Within PBEsol, VTi₂Si₂C₅ [P3m1] (under biaxial strain of -1.5% in the (11-20) plane) is found to have a total magnetic moment per atom of 0.00 Bohr magnetons per atom.
Within PBEsol, VCo₃ [I4/mmm] is found to have a total magnetic moment per atom of 0.48 Bohr magnetons per atom.
Within PBEsol, Ti₅MoFe₆ [Immm] (+3.6% [100] uniaxial strain, lateral dimensions fixed) is found to have a total magnetic moment per atom of 0.13 Bohr magnetons per atom.
Within r2SCAN-L, TaTiCo₁₀ [Pmmm] (remark: doubtful) is found to have a total magnetic moment per atom of 0.99 Bohr magnetons per atom.